1. β-gallium(III) oxide (C2/m, #12), O_i–Zr_Ga center, charge 0, spin 1/2, on the Ga site with 6 O at a mean 2.00 Å, about C1 symmetry, nucleus: Ga with 6 O at 1.86 to 2.18 Å, 3.35 Å from the atom with the most spin: hybrid DFT (HSE06) (remark: this charge is never the stable one; the isotropic part lacks core polarization) ⁶⁹Ga isotropic hyperfine coupling -29.7 MHz, axial hyperfine coupling constant b of ⁶⁹Ga (with A∥ = a + 2b) 0.91 MHz